Computed values

Calculations on Nd3IrO7 (P21/c) with r²SCAN yield a minimum Ir–O interatomic distance of 1.90 Å and a minimum Nd–O interatomic distance of 2.29 Å. With r2SCAN+rVV10, we obtain for La2Ag5Cl12 (P-1) a minimum Ag–Cl interatomic distance of 2.51 Å and a minimum La–Cl interatomic distance of 2.77 Å. Calculations on triclinic Ca₃Y₉Al₁₈CrSiO₄₈ (P1) with r2SCAN+U yield a minimum Si–O interatomic distance of 1.63 Å, a minimum Al–O interatomic distance of 1.74 Å, a minimum Cr–O interatomic distance of 1.80 Å, a minimum Y–O interatomic distance of 2.27 Å and a minimum Ca–O interatomic distance of 2.31 Å. With r²SCAN, we obtain for K7CaGd2B15O30 (R32) a minimum B–O interatomic distance of 1.33 Å, a minimum Gd–O interatomic distance of 2.26 Å, a minimum Ca–O interatomic distance of 2.35 Å and a minimum K–O interatomic distance of 2.72 Å. With r²SCAN, we obtain for monoclinic LaFeN₃ (C2/m) a shortest N–N bond length of 1.19 Å, a minimum Fe–N interatomic distance of 1.71 Å and a minimum La–N interatomic distance of 2.51 Å. Calculations on tetragonal MgCu₅Ge₂ (P4/mmm) with r²SCAN yield a shortest Cu–Cu bond length of 2.52 Å, a minimum Cu–Ge interatomic distance of 2.52 Å and a minimum Mg–Cu interatomic distance of 2.67 Å. With r²SCAN, we obtain for Sc2Ti (C2/m) a shortest Sc–Sc bond length of 3.02 Å, a shortest Ti–Ti bond length of 3.04 Å and a minimum Sc–Ti interatomic distance of 3.05 Å. With r²SCAN, we obtain for hexagonal Pd₃Au₃Zn₂ (P6̄2m) a minimum Pd–Zn interatomic distance of 2.60 Å and a minimum Au–Zn interatomic distance of 2.73 Å. With r²SCAN, we obtain for monoclinic Li₂YPuS₄ (P2/m) a minimum Li–S interatomic distance of 2.73 Å, a minimum Y–S interatomic distance of 2.74 Å and a minimum Pu–S interatomic distance of 2.78 Å. With r²SCAN, we obtain for orthorhombic LaZn₂GaGe (Imm2) a minimum Zn–Ge interatomic distance of 2.45 Å, a minimum Zn–Ga interatomic distance of 2.50 Å, a shortest Zn–Zn bond length of 2.51 Å and a minimum La–Ge interatomic distance of 3.25 Å. Calculations on hexagonal SrAu₃Bi₃ (P6₃/m) with r2SCAN+rVV10 yield a minimum Au–Bi interatomic distance of 2.85 Å and a minimum Sr–Au interatomic distance of 3.32 Å. Calculations on cubic Cs₄Mn₃InCl₁₂ (Im3̄m) with r2SCAN+U+rVV10 yield a minimum Mn–Cl interatomic distance of 2.47 Å, a minimum In–Cl interatomic distance of 2.69 Å and a minimum Cs–Cl interatomic distance of 3.65 Å. With r2SCAN+U+rVV10, we obtain for CuCo2Cl6 (C2/c) a minimum Cu–Cl interatomic distance of 2.25 Å and a minimum Co–Cl interatomic distance of 2.27 Å. With r²SCAN, we obtain for rhombohedral Hf₂Pt₃Au₃ (R32) a minimum Pt–Au interatomic distance of 2.62 Å and a minimum Hf–Pt interatomic distance of 2.88 Å. Calculations on monoclinic Ca₂SnGeSe₄ (P2/m) with r2SCAN+rVV10 yield a minimum Ca–Se interatomic distance of 2.91 Å, a minimum Ge–Se interatomic distance of 2.91 Å and a minimum Sn–Se interatomic distance of 2.97 Å. Calculations on orthorhombic PuZn₃P₃ (Cmcm) with r²SCAN yield a minimum Zn–P interatomic distance of 2.30 Å and a minimum Pu–P interatomic distance of 2.86 Å. Calculations on monoclinic Pd₂Au₃In₂ (C2/m) with r²SCAN yield a minimum Pd–In interatomic distance of 2.77 Å, a shortest Au–Au bond length of 2.84 Å and a minimum Pd–Au interatomic distance of 2.86 Å. Calculations on monoclinic Rh₆BSb₂ (C2/m) with r²SCAN yield a minimum Rh–B interatomic distance of 2.06 Å and a minimum Rh–Sb interatomic distance of 2.59 Å. With r²SCAN, we obtain for tetragonal Pd₁₂AlBi₃ (P4/mmm) a minimum Pd–Al interatomic distance of 2.72 Å, a shortest Pd–Pd bond length of 2.72 Å and a minimum Pd–Bi interatomic distance of 2.87 Å. With r2SCAN+rVV10, we obtain for monoclinic Y₄BiAsTe₂ (P2/m) a minimum Y–As interatomic distance of 2.89 Å, a minimum Y–Bi interatomic distance of 3.05 Å and a minimum Y–Te interatomic distance of 3.06 Å. Calculations on rhombohedral Ca₂NiGe (R3m) with r2SCAN+rVV10 yield a minimum Ni–Ge interatomic distance of 2.35 Å, a minimum Ca–Ge interatomic distance of 3.02 Å and a minimum Ca–Ni interatomic distance of 3.02 Å. With r2SCAN+rVV10, we obtain for triclinic C₉H₉N₃O₄ (P1̄) a minimum C–H interatomic distance of 1.08 Å, a minimum C–N interatomic distance of 1.15 Å, a minimum C–O interatomic distance of 1.22 Å and a shortest N–N bond length of 1.32 Å. Calculations on monoclinic Sr₄Mg₃Zn₂ (C2/m) with r²SCAN yield a minimum Mg–Zn interatomic distance of 2.85 Å and a minimum Sr–Zn interatomic distance of 3.38 Å. Calculations on tetragonal Fe₆CoRh (P4/mmm) with r²SCAN yield a minimum Fe–Co interatomic distance of 2.47 Å, a shortest Fe–Fe bond length of 2.47 Å and a minimum Fe–Rh interatomic distance of 2.53 Å.